When Pb substituting for Cu in delafossite cuprous aluminate in R-3m (11.1% Pb) is calculated with DFT-r2SCAN, the lattice parameter a is 2.852 angstrom, the lattice parameter c is 17.39 angstrom, the mean distance between the dopant and its 2 nearest neighbours is 2.240 angstrom and the volume change per atom is 3.149 %.

When a neutral missing Al atom (site 3 of 3) in Ag7Al3 in P1 (30-atom cell, Al-rich) is calculated with PET-MAD-S 1.6 (machine-learned potential), the formation enthalpy is 0.6 eV.

We ran SOGGA on a neutral missing Te atom in PtGeTe in P213 (24-atom cell, from the pure elements) (remark: doubtful: it includes the strain energy of another functional's geometry) and found that its formation enthalpy is 2.9 eV.

When Ni3GaB in R-3m is calculated with DFT-PBEsol, the calculated Eg is 0.0 eV.

We ran DFT-HSE06 on the (010) surface of Mg2Nb2O7 in C2/m (13.1 Å film) and found that its surface formation energy is 0.7 J m⁻².

We ran GW (G₀W₀@r2SCAN) on Ga substituting for Al in Ca3Al3Si2NbO14 in P321 (1 in 6) and found that its calculated widest band gap in the vicinity of the Fermi level is 6.505 eV and its calculated E_gap (HOMO-LUMO) is 6.505 eV.

We ran DFT-HSE06 on HfZr2Ru3Ge2Si in Amm2 and found that its calculated Eg is 0.0 eV.

We ran DFT-PBEsol on the (110) surface of ScNi2Al in Fm-3m (8.5 Å film) and found that its N(E) within ~0.2 eV of EF is 0.665 states/eV per atom.

We ran DFT-HSE06 on a slab cut parallel to the (110) plane of TiNb (about 14 Å thick, with Ta for the outermost Nb) and found that its calculated Eg is 0.0 eV.

We ran HLE16 on the (11-20) surface of RbGeVCl6 in P312 (13.0 Å film) and found that its magnetization M is 0.2 Bohr magnetons per atom.

When neutral Si on the Ge site in GeSi11 in R3 (48-atom cell, Si-rich) is calculated with DFT-PBEsol, the formation enthalpy is 0.1 eV.

When W substituting for V in ZrVRh6 in P4/mmm (1 in 4) is calculated with DFT-PBEsol, the N(E) within ~0.4 eV of EF is 0.720 states/eV per atom.

When the (010) surface of Ca2SnSe4 in Pbam (17.5 Å film) is calculated with PBEsol+D3 (remark: doubtful: it includes the strain energy of another functional's geometry), the surface formation energy is 0.8 J m⁻².

When the (010) surface of Cu3O2F2 in P21/c (12.0 Å film) is calculated with MS-B86bl, the magnetization M is 0.4 Bohr magnetons per atom.

We ran PBEsol+DMFT on molybdenum iron boride in P4/mbm and found that its largest paramagnetic-state d-shell local moment at long times is 1.513 μ_B and its max. instantaneous d moment is 2.152 μ_B.

We ran DFT-PBEsol on a neutral N vacancy (site 1 of 6) in TiVW4N6 in Pm (24-atom cell, from the pure elements) and found that its formation enthalpy is 1.7 eV.

We ran SG4 on Ga substituting for Si in Ge3SiC4 in Pm (1 in 4) (remark: doubtful: it includes the strain energy of another functional's geometry) and found that its substitution energy E_sub is 0.1 eV.

We ran DFT-PBEsol on the (110) surface of Zr8C3N2 in C2/m (5.6 Å film) and found that its WF is 3.4 eV.

We ran SCAN on Sc2Te3 in R-3c (remark: doubtful: it includes the strain energy of another functional's geometry) and found that its formation energy is -1.3 eV atom⁻¹.

When neutral interstitial Sb in Ga5As4Sb in I-4 (40-atom cell, from the pure elements) is calculated with DFT-HSE06 (remark: doubtful: it includes the strain energy of another functional's geometry), the formation enthalpy is 4.5 eV.

We ran BEEF-vdW on the (110) surface of TiPd3Zn2 in P4/mmm (8.1 Å film) and found that its calculated Eg is 0.0 eV.

When Cr2PtRh5 in Fmm2 (close pair) is calculated with DFT-r2SCAN, the shortest Pt–Pt distance is 2.714 angstrom.

We ran PET-OMAD-S (machine-learned potential) on a neutral missing Zn atom in Sr2ZnGa2 in C2/m (30-atom cell, from the pure elements) and found that its formation enthalpy is 1.0 eV.

We ran MACE-MPA-0 (machine-learned potential) on a neutral Cu vacancy in InAuCuBi in P3m1 (36-atom cell, from the pure elements) and found that its formation enthalpy is 0.1 eV.